First-principles data

| Crystal | Space group | Theory | Elastic Debye temperature [K] |
|---|---|---|---|
| monoclinic K2H2Te | C2/c, monoclinic | PBEsol | 156.0 |